Calculations on amorphous SiLaOx (Si:La = 88:12) with r2SCAN meta-GGA (remark: a learned potential made the glass) yield a formation energy per atom (ΔE_f) of -3.006 eV per atom.
With r2SCAN with HSE06's shift, we obtain for amorphous Hf79Y21 oxynitride with 8% N (remark: a learned potential made the glass) a computed Tauc bandgap E_g of 4.35 eV and an index of refraction (n) for 633 nm light of 2.127.